Q: What does a mean-field microkinetic model on RPBE//rev-vdW-DF2 (worse than guessing on published processes) give for Co(iPr-amd)2/Si2H6 thermal ALD of Co on Co(0001) (doses: 10 Pa for 2 s then 100 Pa for 10 s, with 5 s purges, iPr-amd: N,N'-diisopropylacetamidinate) (remark: this model missed its lab check; the precursor already loosens a ligand as it lands; the model has no sink for the precursor's carbon, so any that stays limits growth; the precursor may be bound too weakly, as this method favours another spin; saturation is unsure, as dense layers rebuild the surface; no growth of Co, with solid CoSi favoured; that may be false, as this functional puts deposition too far uphill)?
A: The net Co growth per cycle (100 °C) is 0.00 atoms/nm², the net Co growth per cycle (200 °C) is 0.00 atoms/nm², the net Co growth per cycle (300 °C) is 0.00 atoms/nm² and the net Co growth per cycle (400 °C) is 0.00 atoms/nm².

Q: What does a mean-field microkinetic model on rev-vdW-DF2 (worse than guessing on published processes) give for the Co(acac)2/SiH4 thermal ALD process for CoSi2 on CoSi2(110) with mixed Co/Si termination (doses: 10 Pa for 2 s then 100 Pa for 10 s, with 5 s purges, acac: acetylacetonate) (remark: this model missed its lab check; the model has no sink for the precursor's carbon, so any that stays limits growth; no growth of CoSi2, with solid SiC favoured; that may be false, as this functional puts deposition too far uphill)?
A: The net Co growth per cycle (200 °C) is 0.00 atoms/nm², the net Si growth per cycle (200 °C) is 0.00 atoms/nm², the net Co growth per cycle (300 °C) is 0.00 atoms/nm², the net Si growth per cycle (300 °C) is 0.00 atoms/nm², the net Co growth per cycle (400 °C) is 0.00 atoms/nm² and the net Si growth per cycle (400 °C) is 0.00 atoms/nm².